alamosite (lead metasilicate) by HSE06 → theoretical E<sub>g</sub>^dir 4.301 eV
ordered Ta<sub>0.5</sub>Nb<sub>0.5</sub>Co<sub>2</sub> (space group P6<sub>3</sub>mc), ferromagnetic configuration by LDA (remark: doubtful: it includes the strain energy of another functional's geometry) → E<sub>form</sub> -0.27 eV/atom